Computed values

According to DFT (PBE), Hf4Fe6CoGe6 (Im-3m) has an average volume per atom of 14.3 Å³/atom.

At the DFT (PBE) level, SnGeSi₆O₁₆ (C2) (under biaxial strain of +1% in the (010) plane) shows a hole effective mass (harmonic mean over directions) of 3.323 m₀.

At the WC level, 6H-ZnSe (-1.5% strain applied along the [11̄00] axis) shows a calculated band gap of 1.18 eV. When unstrained ZnSe (zincblende, F-43m) is measured, the band gap is 2.7 eV (298 K).

According to HSE06 hybrid DFT, InGa₃Al₂P₂As₄ (P1) (P1-ordered, unlike-pair fraction 43%) (remark: doubtful: it includes the strain energy of another functional's geometry) has a total energy with respect to the P1 configuration with 50% unlike-atom pairs of 4.470 meV atom⁻¹.

According to DFT (PBE), MgCd₂Zn₂S₅ (C2/m) (remark: doubtful: the gap is so narrow that the bands may be inverted) has an average electron effective mass of 0.23 m₀.

According to SevenNet-0 (machine-learned potential), NaLiHg (P-6m2) has a compression modulus of 13 GPa.

At the HSE06 hybrid DFT level, TiSiC₂ (P3m1) (-1% strain applied along the [0001] axis) shows a calculated direct gap Eg,dir of 1.683 eV.

According to HSE06@PBE, Pb₄Se₃S (Pm3̄m) has a calculated direct gap Eg,dir of 0.684 eV.